crystal, space group, system, functional, remark, result
amorphous form of InGaZnO4, -, "O atom (bonded to 3 In; 3.34 Å from the defect) at an O vacancy (charge +2; the missing O was bonded to 1 In, 1 Ga and 1 Zn; nearest metals Zn at 2.3 Å, In at 2.6 Å, Ga at 2.7 Å, Zn at 3.2 Å and In at 3.4 Å)", HSE06 on r2SCAN geometries, such values missed their lab check; a learned potential made the glass, ¹⁷O quadrupolar coupling constant C_Q 5.31 MHz
As in place of N at the 180° domain wall on (21-30) in wurtzite GaN, -, "an IDB* with a kink every 2½ cells, whose step moves those kinks, charge 0, one defect per 87 Å² of wall", HSE06 on r2SCAN+rVV10 geometries, not checked against measurements, E_b to the domain wall (positive if attractive) 0.043 eV; unsigned energy difference of the defect between the two domains 0.000 eV
clean (100) surface of Si0.5Ge0.5 with a p(2×2) arrangement of buckled dimers, -, "recoil ejection of Ge from the surface, kick along the outward normal to the Ge atom, which has 2 Ge-Ge and 1 Ge-Si bonds to the surface and is outermost, 1.22 nm² cell at 0 K", PBEsol on r2SCAN geometries, not checked against measurements, energy required to fully detach neutral Ge without re-optimisation of any atomic positions 5.57 eV
uncovered (111) face of rhodium, -, "O atom (bonded to H and C, and to Rh of the surface) of intact adsorbed CF3COOH, adsorbed at a surface density of 1.01 × 10¹⁴ per cm²", PBEsol ΔSCF on r2SCAN+rVV10 geometries, "its lab check passed, but had no case like this", "binding energy of the O 1s photoemission line (zero at the Fermi level, calibrated using one measured line) 532.40 eV"
"InMe3 adsorbed on GaN(0001), with NH2 on three in four of the top Ga atoms and NH3 on the rest", -, "coverage 0.95 per nm², intact", r2SCAN+rVV10, the slab has an unscreened polarization field, "Bader charge on the adsorbate (net, positive for electron loss) -0.08 e; E_vac(after adsorption) − E_vac(before adsorption) 0.69 eV"
aluminum, Fm-3m, Mo substituting for Al at the (111) coherent twin boundary, r2SCAN (VASP), -, Bader charge on Mo at the site closest to the fault plane -2.1 e; d_min(Mo–Al) at the site closest to the fault plane 2.770 Å; off-center displacement of Mo at the site closest to the fault plane 0.00 Å; Bader charge on Mo in the bulk-like region far from the fault -2.1 e; d_min(Mo–Al) far from the fault 2.768 Å; off-center displacement of Mo far from the fault 0.00 Å
the aqueous cleavage of the Si-N bond of Si(NHSiH3)(OH)2-NHSiH3 (a cluster model of silicon nitride) by H3PO4, -, "3 further explicit waters, etchant at 1 mol/L, associative path", ωB97M-V/SMD//B3LYP-D4, this method missed its lab check; ωB97M-V's Si-N barriers are far below those from measured etch rates, gas-phase electronic energy component of the Gibbs free energy of activation at 25 °C -51.4 kJ/mol; implicit-solvent correction to the activation free energy at 25 °C 12.6 kJ/mol; vibrational zero-point term in the activation Gibbs energy at T = 25 °C 18.4 kJ/mol; thermal enthalpy contribution to the Gibbs free energy of activation at 25 °C -6.4 kJ/mol; -TΔS term in the Gibbs free energy barrier at 25 °C 69.5 kJ/mol
reaction AlH3(N(CH3)3)* → AlH3* + N(CH3)3* on Al-terminated θ-CuAl2(001) precovered with 1.1 dmap per nm², -, "1.83 nm² cell, dmap: 1-dimethylamino-2-propoxide", harmonic transition-state theory on r2SCAN+rVV10//rev-vdW-DF2, "the same calculation in rev-vdW-DF2 missed its lab check on clean surfaces' barriers; the surface itself rearranges; no saddle was found on the path; may be too fast, as any rise to the separated fragments isn't counted", "log10(k_1/s⁻¹), forward step, T = 200 °C 7.2; log10(k_1/s⁻¹), forward step, T = 300 °C 8.6; log10(k_1/s⁻¹), forward step, T = 400 °C 9.6; log10 of the probability of reaction per impinging gas molecule at 300 °C, provided the layer does not block it 0.0"